Simulation summary

rhombohedral B$_{2}$O$_{6}$RhSc(01-12) surface [R-3, no. 148] was studied in r2SCAN, where its specific surface energy equals 1.44 J m⁻².

orthorhombic AsCsSe$_{4}$Sr(310) surface [Pnma, no. 62] was studied in r²SCAN+rVV10, where its specific surface energy equals 0.28 J m⁻².

Within r2SCAN, tetragonal CaLi$_{2}$O$_{4}$Ti(101) surface [I-42m, no. 121] is found to have a specific surface energy of 1.03 J m⁻².

Within r²SCAN+rVV10, the (021) surface of Hg4SiSe6 [C222] is found to have a specific surface energy of 0.29 J m⁻².

Within r²SCAN+U, tetragonal Ag$_{4}$O$_{5}$W(121) surface [I-4, no. 82] (remark: may be polar) is found to have a specific surface energy of 0.52 J m⁻².

Within r²SCAN+rVV10, cubic Cs$_{2}$KSb(111) surface [F-43m, no. 216] is found to have a specific surface energy of 0.26 J m⁻².

monoclinic LiSSn(001) surface [C2/m, no. 12] was studied in r2SCAN, where its specific surface energy equals 0.36 J m⁻².

Within r2SCAN, tetragonal BeSi$_{2}$Tc$_{5}$(001) surface [I4/mcm, no. 140] is found to have a specific surface energy of 2.37 J m⁻².

Within r2SCAN, the (20-21) surface of PtB [P63/mmc] is found to have a specific surface energy of 0.53 J m⁻².

Within r²SCAN+rVV10, rhombohedral As$_{6}$Cu$_{3}$K$_{6}$LiSi$_{2}$(01-12) surface [R32, no. 155] is found to have a specific surface energy of 0.57 J m⁻².

Within r2SCAN, rhombohedral AlCaH$_{24}$Ir$_{2}$ReY$_{4}$(10-14) surface [R3m, no. 160] (remark: may be polar) is found to have a specific surface energy of 0.87 J m⁻².

Within r2SCAN, monoclinic InMg$_{3}$S$_{6}$Sb$_{5}$Se$_{6}$(101) surface [Cm, no. 8] is found to have a specific surface energy of 0.18 J m⁻².

monoclinic PbS$_{3}$(100) surface [P2$_{1}$/m, no. 11] was studied in r²SCAN+rVV10, where its specific surface energy equals 0.24 J m⁻².

Within r2SCAN, the (21-31) surface of SrHgZn4 [P-6m2] is found to have a specific surface energy of 0.79 J m⁻².

Within r2SCAN, the (11-21) surface of BaZn5 [P6/mmm] is found to have a specific surface energy of 0.70 J m⁻².

Within r2SCAN, orthorhombic calcium orthostannate(111) surface [Pmc2$_{1}$, no. 26] is found to have a specific surface energy of 1.34 J m⁻².

tetragonal Cs$_{4}$Se$_{4}$V(112) surface [P-42$_{1}$c, no. 114] was studied in r2SCAN (remark: perhaps lowered by a distortion), where its specific surface energy equals 0.18 J m⁻².

orthorhombic BaPt$_{3}$Zn$_{2}$(010) surface [Cmmm, no. 65] was studied in r²SCAN+rVV10, where its specific surface energy equals 1.29 J m⁻².

hexagonal FeZn$_{3}$(11-20) surface [P6$_{3}$/mmc, no. 194] was studied in r2SCAN, where its specific surface energy equals 1.30 J m⁻².

The (001) surface of Ir2SnSb4Te [Pnnm] was studied in r2SCAN (remark: may be polar), where its specific surface energy equals 1.00 J m⁻².

tetragonal Al$_{2}$BiInSb$_{2}$(116) surface [I-4m2, no. 119] was studied in r²SCAN+rVV10, where its specific surface energy equals 0.62 J m⁻².

Within PBEsol, the (11-28) surface of YBeSi [P63/mmc] is found to have a specific surface energy of 1.78 J m⁻².

tetragonal PdPtS$_{2}$(110) surface [P4$_{2}$/m, no. 84] was studied in r2SCAN, where its specific surface energy equals 1.05 J m⁻².

cubic BeS$_{3}$(100) surface [I-43m, no. 217] was studied in r2SCAN, where its specific surface energy equals 0.49 J m⁻².